Calculations on LiZnPSe4 [I-4] with hybrid DFT (HSE06) yield a computed E_g (direct) of 3.148 eV. Calculations on ScIn3S6 [R3] with r²SCAN+D3(BJ) yield a computed E_g (direct) of 2.021 eV.